Computed values

Task: estimate the DFT-HSE06 result for Li on Zn's site in MgZnSe2 in P-4m2 (an ordered alloy) (remark: this charge state isn't settled).
Answer: distance from the Li atom to its nearest neighbour, Se (charge +1) 2.38 Å and displacement of the Li atom from the lattice site (charge +1) 0.57 Å